Simulation summary

When ErIrSi3 (I4mm, tetragonal) (-1.6% uniaxial deformation along [001]) is calculated with r2SCAN meta-GGA, the volume is 16.9 Å³/atom.

We ran HISS on RuCu2Al3 (P-3m1, trigonal) and found that its electronic density of states near the Fermi level (within about 0.2 eV) is 0.238 states/eV per atom.

We ran SevenNet-l3i5 (machine-learned potential) on Sc2AlCo3 (R-3m, rhombohedral) and found that its C44 is 29.03 GPa, its VRH Poisson's ratio is 0.368, its polycrystalline longitudinal elastic wave velocity vl is 5.577 km s⁻¹, its aggregate shear-wave velocity VS is 2.549 km s⁻¹ and its Debye temperature from elastic constants is 352.1 K.

We ran rev-vdW-DF2 on ordered Ga0.375Al0.625N (P1, triclinic) (P1 chemical order, 50% hetero-pairs) (remark: doubtful: it includes the strain energy of another functional's geometry) and found that its configurational energy relative to the ordered Pm structure containing 50% unlike pairs is -2.241 meV per atom.

We ran DFT (PBEsol) on MnPtCoGe (F-43m, cubic) and found that its lowest optical phonon frequency at Γ (imaginary shown as negative) is 126.9 cm^-1.

When Fe3InSn2 (P6/mmm, hexagonal) (under an applied pressure of 4 GPa) is calculated with DFT (PBEsol), the unit-cell edge length a is 5.189 angstrom, the unit-cell parameter c is 4.298 angstrom, the mass per unit volume is 8.611 g/cm^3, the average nearest-neighbor distance ⟨dNN⟩ is 2.603 angstrom, the shortest center-to-vertex distance in the In coordination polyhedron is 2.595 angstrom and the maximum first-shell In–neighbour separation r_max is 2.595 angstrom.

When ZrPdGe (Pnma, orthorhombic) is calculated with PBEsol+DMFT, the largest screened d-shell local moment in the paramagnetic phase is 0.017 μ_B, the largest equal-time local magnetic moment of any d shell is 0.784 μ_B and the quasiparticle mass renormalization is 1.009.

When TlPrS2 (R-3m, rhombohedral) is calculated with DFT (PBEsol) (remark: doubtful: the run may have ended in a false, metastable or unconverged electronic or spin state), the electronic density of states near the Fermi level (within about 0.2 eV) is 1.999 states/eV per atom and the mean carrier speed at the Fermi energy is 0.478 10⁵ m/s.

When NaLiAgF6 (P-31c) is calculated with SevenNet-l3i5 (machine-learned potential), the E_f is -1.83 eV/atom.

When W2MnPtNi2 (P4mm, tetragonal) is calculated with vdW-DF-cx (remark: not the ground state; doubtful: it includes the strain energy of another functional's geometry), the E_f is 0.00 eV/atom.

When Fe2Rh5Pt (I4/mmm) (+3% biaxial strain in the (001) plane, other dimensions held) is calculated with OFR2, the electronic density of states near the Fermi level (within about 0.2 eV) is 0.932 states/eV per atom, the spin polarization near EF is 5.59 % and the maximum local spin moment is 3.228 μ_B.

When Fe5Sn (P-3m1) (-4.5% biaxial strain in the (0001) plane, other dimensions held) is calculated with v2-sregTM, the electronic density of states near the Fermi level (within about 0.2 eV) is 0.710 states/eV per atom, the spin polarization near EF is -23.09 % and the maximum local spin moment is 2.356 μ_B.